DFT results

Task: estimate the PBEsol result for a neutral Cu-on-Ag antisite (site 2 of 2) in Au12Ag3Cu in P4/mmm (32-atom cell).
Answer: density of electronic states g(E) within roughly 0.4 eV on either side of the Fermi level 0.291 states/eV per atom

Q: What does AM05 give for a neutral C vacancy (site 4 of 5) in Zr2Ta4C5Si in Pm (24-atom cell)?
A: The density of electronic states g(E) within roughly 0.4 eV on either side of the Fermi level is 0.348 states/eV per atom.

Task: estimate the r2SCAN result for Ti₄BN₂ in Cmcm.
Answer: density of electronic states g(E) within roughly 0.4 eV on either side of the Fermi level 0.437 states/eV per atom

Task: estimate the rev-vdW-DF2 result for the neutral Ru vacancy (V_Ru) (next to 2 Nb, 2 Ta and 4 Ti) in Ti₃Ta₂NbRu₆ in I4/mmm (24-atom cell).
Answer: density of electronic states g(E) within roughly 0.4 eV on either side of the Fermi level 0.775 states/eV per atom

Task: estimate the r2SCAN result for a substitutional Zn impurity at the In site (Zn_In) in PdAu₅In₂ in Pbam (25% Zn).
Answer: density of electronic states g(E) within roughly 0.4 eV on either side of the Fermi level 0.326 states/eV per atom

Q: What does PBEsol give for a substitutional Ga impurity at the Pt site (Ga_Pt) in ZrPt₂Ag in I4/mmm (1 in 16)?
A: The density of electronic states g(E) within roughly 0.4 eV on either side of the Fermi level is 0.370 states/eV per atom.

Q: What does r2SCAN give for a substitutional P impurity at the S site (P_S) in NiRh₂S₄ in I4₁/amd (1 in 16)?
A: The density of electronic states g(E) within roughly 0.4 eV on either side of the Fermi level is 0.541 states/eV per atom.

Task: estimate the HSE06 result for BaMg₆Ag₂ in P4/mmm.
Answer: density of electronic states g(E) within roughly 0.4 eV on either side of the Fermi level 0.416 states/eV per atom

Task: estimate the HSEsol result for orthorhombic PtSi in Pnma.
Answer: density of electronic states g(E) within roughly 0.4 eV on either side of the Fermi level 0.180 states/eV per atom

Q: What does HSE12s give for a substitutional Ti impurity at the Sc site (Ti_Sc) (next to 3 As, 1 Ge and 2 Se) in Sc₄GeAs₂Se in P2/m (12.5% Ti)?
A: The density of electronic states g(E) within roughly 0.4 eV on either side of the Fermi level is 0.218 states/eV per atom.

Task: estimate the PBEsol result for Pd₅Se₈ in I4̄m2.
Answer: density of electronic states g(E) within roughly 0.4 eV on either side of the Fermi level 0.457 states/eV per atom

Task: estimate the HSE06 result for a substitutional P impurity at the vanadium site (P_V) (site 2 of 3) in Ba₅V₅O₁₄ in P3̄m1 (1 in 5).
Answer: density of electronic states g(E) within roughly 0.4 eV on either side of the Fermi level 0.000 states/eV per atom, total spin moment per cell 5 μ_B and maximum local spin moment 2.135 μ_B

Task: estimate the r2SCAN+SOC result for the neutral Sc vacancy (V_Sc) in ScHfGa₆ in P4/mmm (32-atom cell).
Answer: density of electronic states g(E) within roughly 0.4 eV on either side of the Fermi level 0.330 states/eV per atom

Q: What does MGGAC give for a substitutional Si impurity at the Ti site (Si_Ti) (site 1 of 2) in γ-Ti₃O₅ (1 in 12)?
A: The density of electronic states g(E) within roughly 0.4 eV on either side of the Fermi level is 0.557 states/eV per atom.

Task: estimate the r2SCAN result for Pd5Zn2Si in Pbam.
Answer: density of electronic states g(E) within roughly 0.4 eV on either side of the Fermi level 0.266 states/eV per atom

Q: What does vdW-DF2 give for CrPd₄ in I4/m (remark: not the ground state)?
A: The density of electronic states g(E) within roughly 0.4 eV on either side of the Fermi level is 1.178 states/eV per atom, the spin polarization near the Fermi level is 51.70 % and the maximum local spin moment is 3.163 μ_B.

Q: What does r2SCAN give for Ti₃Nb₃GeSi₂ in P6̄2m?
A: The density of electronic states g(E) within roughly 0.4 eV on either side of the Fermi level is 0.736 states/eV per atom, the polycrystalline shear modulus in the Voigt-Reuss-Hill approximation is 90.26 GPa, the VRH-averaged elastic modulus E is 230.9 GPa, the single-crystal elastic constant C11 is 292.3 GPa, the single-crystal elastic constant C12 is 108.2 GPa and the single-crystal elastic constant C13 is 129.4 GPa.

Task: estimate the r2SCAN result for a substitutional Ta impurity at the Nb site (Ta_Nb) in cubic Nb₃Sn (1 in 24) (remark: doubtful: the cells may differ in a second way, such as a distortion that only some of them made, so their differences needn't come from the stated change).
Answer: density of electronic states g(E) within roughly 0.4 eV on either side of the Fermi level 1.073 states/eV per atom

Task: estimate the SOGGA11 result for MoReS₂Te₂ in Cm.
Answer: density of electronic states g(E) within roughly 0.4 eV on either side of the Fermi level 0.246 states/eV per atom

Task: estimate the HSE06 result for Mg₄YAg in Pmma.
Answer: density of electronic states g(E) within roughly 0.4 eV on either side of the Fermi level 0.406 states/eV per atom

Task: estimate the r2SCAN+SOC result for Ca₂In₈Sn in Cmmm.
Answer: density of electronic states g(E) within roughly 0.4 eV on either side of the Fermi level 0.459 states/eV per atom

Task: estimate the N12 result for a substitutional Cl impurity at the F site (Cl_F) (2-fold site) in CaAg₅F₈ in I4̄ (1 in 16).
Answer: density of electronic states g(E) within roughly 0.4 eV on either side of the Fermi level 0.384 states/eV per atom

Task: estimate the r2SCAN result for AuCu₆In₂ in C2/m.
Answer: density of electronic states g(E) within roughly 0.4 eV on either side of the Fermi level 0.285 states/eV per atom

Q: What does PBEsol give for a substitutional Hf impurity at the W site (Hf_W) (site 2 of 2) in W₄Mo₃C₇ in P6̄m2 (8.33% Hf)?
A: The density of electronic states g(E) within roughly 0.4 eV on either side of the Fermi level is 0.247 states/eV per atom.

Q: What does MS-PBEl give for alpha-Pt₂Si?
A: The density of electronic states g(E) within roughly 0.4 eV on either side of the Fermi level is 0.271 states/eV per atom.

Q: What does r2SCAN give for the neutral Au vacancy (V_Au) (4-fold site) in Ca₂Au₃InAl₄ in P4̄m2 (30-atom cell)?
A: The density of electronic states g(E) within roughly 0.4 eV on either side of the Fermi level is 0.408 states/eV per atom.

Task: estimate the PBEsol result for a substitutional Zn impurity at the Ga site (Zn_Ga) in Ti₂Ni₄CdGa in P4/mmm (1 in 4).
Answer: density of electronic states g(E) within roughly 0.4 eV on either side of the Fermi level 0.945 states/eV per atom

Q: What does HSE06 give for a substitutional Cu impurity at the Si site (Cu_Si) in Mn5Si3-type Y₅Si₃ (1 in 12)?
A: The density of electronic states g(E) within roughly 0.4 eV on either side of the Fermi level is 0.524 states/eV per atom.

Q: What does HSE06 give for a substitutional Sb impurity at the Ge site (Sb_Ge) in MgYGe in I4/mmm (1 in 10)?
A: The density of electronic states g(E) within roughly 0.4 eV on either side of the Fermi level is 0.260 states/eV per atom.

Task: estimate the r2SCAN-L result for Ag14SnGe in Amm2.
Answer: density of electronic states g(E) within roughly 0.4 eV on either side of the Fermi level 0.288 states/eV per atom

Q: What does PBEsol give for a neutral Ti antisite on the Sb site (Ti_Sb) in Ti₄N₂PSb in P6̄m2 (32-atom cell)?
A: The density of electronic states g(E) within roughly 0.4 eV on either side of the Fermi level is 0.554 states/eV per atom.

Q: What does HISS give for FeCo₂B in Pnma?
A: The density of electronic states g(E) within roughly 0.4 eV on either side of the Fermi level is 0.271 states/eV per atom and the spin polarization near the Fermi level is -26.14 %.